First-principles data

According to r²SCAN-D4//ωB97X-D3(BJ), the RhF4 + F⁺ + 2e⁻ channel in the electron ionization of gas-phase RhF5 (remark: not checked against measurements) has a 0 K thermochemical limit for the reaction of 19.38 eV.